DFT results

PET-MAD-S 1.6 (machine-learned potential) gives InGa2Al2As5 (R3m) an average volume per atom of 24 Å³/atom.
GLLB-SC gives a (100)-oriented film of RbGaF4 (about 7 Å thick (on the ordered crystal's own axes), with Br for the outermost F) a calculated E_gap of 6.9 eV.
LDA gives a neutral Ge vacancy (site 6 of 9) in Ge3Si (P3m1) (48-atom cell) (remark: doubtful) a total spin magnetic moment of the cell of 0.000 Bohr magnetons.
MACE-MPA-0 (machine-learned potential) gives P substituting for Se in MnSe (R-3m) (1 in 14) an energy of substitution of 0.5 eV.